Computed values

According to PET-OMat-S+D3(BJ) (machine-learned potential), ordered Ge0.5Si2.5N4 [Pm] (+1.2% isotropic strain within the (010) plane) has an E_strained − E_unstrained of 5.078 meV per atom and a mean in-plane normal stress in the tension-positive convention of 6.105 GPa.
According to MACE-MPA-0 (machine-learned potential), AlGa2P2As [P3m1] (under uniaxial strain of +2% in the [1-100] direction) has an E_strained − E_unstrained of 2.911 meV per atom and a σ_uniaxial (tensile > 0) of 2.163 GPa.
According to GGA-PBEsol, wurtzite ZnO [P63mc] (+3% uniaxial strain along [0001]) has an E_strained − E_unstrained of 4.837 meV per atom and a σ_uniaxial (tensile > 0) of 4.733 GPa.
According to PET-MAD-S 1.6+D3(BJ) (machine-learned potential), AlGa2N3 [P3m1] (under uniaxial strain of +2.4% in the [11-20] direction) has an E_strained − E_unstrained of 5.809 meV per atom and a σ_uniaxial (tensile > 0) of 7.049 GPa.
According to GGA-PBE, Ta2NbVO10 [Pm] (-1.5% uniaxial strain along [001]) has an E_strained − E_unstrained of 1.986 meV per atom and a σ_uniaxial (tensile > 0) of -2.991 GPa.
At the GGA-PBEsol level, Sn3GeTe4 [R3m] (-2.4% uniaxial strain along [11-20]) shows an E_strained − E_unstrained of 2.869 meV per atom and a σ_uniaxial (tensile > 0) of -1.231 GPa.
At the PBE+D3 level, ordered CdSe0.5Te0.5 [P3m1] (-0.8% isotropic strain within the (0001) plane) shows an E_strained − E_unstrained of 0.941 meV per atom and a mean in-plane normal stress in the tension-positive convention of -0.566 GPa.
According to DFT-LDA, ordered InP0.5As0.5 [P-4m2] (+4.5% strain along [001], no Poisson relaxation) has an E_strained − E_unstrained of 14.47 meV per atom and a σ_uniaxial (tensile > 0) of 3.885 GPa.